Computed values

| crystal | symmetry | case | method | remark | result | measured |
|---|---|---|---|---|---|---|
| rhenium diboride | P6_3/mmc | - | HSE06 | - | density of states N(E) averaged over approximately EF ± 0.4 eV 0.306 states/eV per atom | - |
| 4Hb-tantalum disulphide | - | (0001) in-plane biaxial strain of +0.5% | LDA+SOC | - | density of states N(E) averaged over approximately EF ± 0.4 eV 0.541 states/eV per atom | - |
| Ni5Al6 | Immm | - | PBEsol+SOC | - | density of states N(E) averaged over approximately EF ± 0.4 eV 0.402 states/eV per atom | - |
| NbPdSi | Pnma | - | r2SCAN+D3(BJ)+SOC | - | density of states N(E) averaged over approximately EF ± 0.4 eV 0.522 states/eV per atom | - |
| MnAu5 | Amm2 | - | HSE06 | - | density of states N(E) averaged over approximately EF ± 0.4 eV 0.253 states/eV per atom; highest spin magnetic moment among all atomic sites 4.573 μB | - |
| UPdBi2 | P4/nmm | - | mBEEF | - | density of states N(E) averaged over approximately EF ± 0.4 eV 0.741 states/eV per atom; highest spin magnetic moment among all atomic sites 2.456 μB | - |
| MoPt4Se10 | C2/m | - | LDA | - | density of states N(E) averaged over approximately EF ± 0.4 eV 0.404 states/eV per atom; spin polarisation of the electronic states near the Fermi level 11.05 %; highest spin magnetic moment among all atomic sites 1.019 μB | - |
| Cu4Ag2Al9 | P-1 | - | SCAN+rVV10 | - | density of states N(E) averaged over approximately EF ± 0.4 eV 0.300 states/eV per atom | - |
| CoPd3 | Pmmn | spins up-down-up-down | AM05 | - | density of states N(E) averaged over approximately EF ± 0.4 eV 1.596 states/eV per atom; highest spin magnetic moment among all atomic sites 2.182 μB; E − E(parallel-spin start) 176.8 meV per Co atom | CoPd3 (phase not stated): ordered moment 1.92 μB (for Co, neutron diffraction) |
| Ga2Al4N3As3 | P3m1 | [1-100] axis strained uniaxially by +1.6% | PBEsol | - | density of states N(E) averaged over approximately EF ± 0.4 eV 0.101 states/eV per atom; E_strain 1.320 meV/atom; uniaxial stress (+ tensile, − compressive) 1.693 GPa | - |
| ζ-dimanganese nitride | Pbcn | - | r2SCAN | - | density of states N(E) averaged over approximately EF ± 0.4 eV 0.465 states/eV per atom; spin polarisation of the electronic states near the Fermi level -3.70 %; highest spin magnetic moment among all atomic sites 2.532 μB | ordered moment 1.6 μB (orthorhombic, for Mn, 120 K) |
| Ni2AuCuIn8 | P422 | - | PBEsol | - | density of states N(E) averaged over approximately EF ± 0.4 eV 0.421 states/eV per atom | - |
| IrAlO4 | I41md | at 5 GPa | r2SCAN | - | density of states N(E) averaged over approximately EF ± 0.4 eV 0.294 states/eV per atom | - |
| La3CeCu2O8 | Amm2 | - | BEEF-vdW | doubtful: the average over energy may be far from the value at the Fermi level itself, and can even change the other way | density of states N(E) averaged over approximately EF ± 0.4 eV 0.754 states/eV per atom | - |
| Mg2In3MnS8 | R-3m | under 1.5 GPa | PBEsol | - | density of states N(E) averaged over approximately EF ± 0.4 eV 0.182 states/eV per atom; spin polarisation of the electronic states near the Fermi level 52.61 %; highest spin magnetic moment among all atomic sites 3.620 μB | - |
| WMo2NbO8 | P2/m | same cell size and shape as WMo2VO8 | PBEsol | - | density of states N(E) averaged over approximately EF ± 0.4 eV 0.404 states/eV per atom | - |
| Ti2MnCdC | P4/mmm | - | GAM | doubtful: a missing or small moment may come from starting with too little spin, or none | density of states N(E) averaged over approximately EF ± 0.4 eV 0.805 states/eV per atom | - |
| Nb6Pd7 | R-3m | - | AM05 | - | density of states N(E) averaged over approximately EF ± 0.4 eV 1.071 states/eV per atom | - |
| LaY5Sb6 | C2/m | applied [100]–[010] shear of +1.5% | MS1 | - | density of states N(E) averaged over approximately EF ± 0.4 eV 0.144 states/eV per atom | - |
| SrLi2SiTe4 | P-42_1m | - | TASK | doubtful | density of states N(E) averaged over approximately EF ± 0.4 eV 0.362 states/eV per atom | - |
| Nb2MnSe4 | C2/m | spins ferromagnetic | AM05 | - | density of states N(E) averaged over approximately EF ± 0.4 eV 0.507 states/eV per atom; spin polarisation of the electronic states near the Fermi level 11.22 %; highest spin magnetic moment among all atomic sites 3.790 μB | - |
| In7NSb6 | R3m | - | PBEsol | - | density of states N(E) averaged over approximately EF ± 0.4 eV 0.151 states/eV per atom | - |
| MoNi5Si6 | P4mm | - | PBEsol | - | density of states N(E) averaged over approximately EF ± 0.4 eV 0.364 states/eV per atom | - |
| MgMnCu4Cd2 | P4/mmm | - | r2SCAN | - | density of states N(E) averaged over approximately EF ± 0.4 eV 0.314 states/eV per atom; highest spin magnetic moment among all atomic sites 4.072 μB | - |
| Zr4HfAlN6 | C2/m | biaxially strained by +1% in the (001) plane, cell otherwise fixed | HISS | - | density of states N(E) averaged over approximately EF ± 0.4 eV 0.194 states/eV per atom | - |
| Mo6Co7 | R-3m | - | r2SCAN+rVV10 | - | density of states N(E) averaged over approximately EF ± 0.4 eV 1.061 states/eV per atom; spin polarisation of the electronic states near the Fermi level -20.44 %; highest spin magnetic moment among all atomic sites 1.888 μB | - |
| WCoGe | Pnma | - | PBEsol | - | density of states N(E) averaged over approximately EF ± 0.4 eV 0.739 states/eV per atom | - |
| indium monoantimonide | Cmcm | (100) in-plane biaxial strain of +2% | MS-PBEl | - | density of states N(E) averaged over approximately EF ± 0.4 eV 0.404 states/eV per atom; mean in-plane stress σ∥ (positive = tensile) 1.766 GPa | - |
| Hf3PtS4Te4 | P2/m | - | rev-vdW-DF2 | - | density of states N(E) averaged over approximately EF ± 0.4 eV 0.332 states/eV per atom | - |
| Ge2Si3C2 | R3m | under 4.5 GPa | PBEsol | - | density of states N(E) averaged over approximately EF ± 0.4 eV 0.184 states/eV per atom | - |
| MnTcF6 | Fm-3m | opposite spins on successive (111) layers | WC | doubtful: a missing or small moment may come from starting with too little spin, or none | density of states N(E) averaged over approximately EF ± 0.4 eV 1.033 states/eV per atom | - |
| Ir5Co | C2/m | 120° spiral spin structure | rev-vdW-DF2 | - | density of states N(E) averaged over approximately EF ± 0.4 eV 1.245 states/eV per atom; highest spin magnetic moment among all atomic sites 0.127 μB; E − E(parallel-spin start) 25.14 meV per Co atom | - |